## Pt2Sn2SSe7 [P1, #1], neutral vacant Pt site (Va_Pt) (next to 6 Se), 36 atoms per supercell
rVV10 results
computed gap between filled and empty levels: 0.158 eV

## Ge8S3Se5 [P1, #1], neutral Ge self-interstitial (Ge_i), 32 atoms per supercell
r²SCAN results
computed gap between filled and empty levels: 0.129 eV

## Co2B2O5 [P-1, #2], N-on-O substitution (N_O) (site 5 of 5), site fraction 1/20
PBEsol results
remark: doubtful: it relaxed to a cell whose proportions differ from the given one's by over 8%
computed gap between filled and empty levels: 0.000 eV

## MoO3-II, Zr-on-Mo substitution (Zr_Mo), site fraction 1/8
HSE06 results
computed gap between filled and empty levels: 1.544 eV
net spin moment of the cell: 2 μB
largest spin moment on one atom: 1.637 μB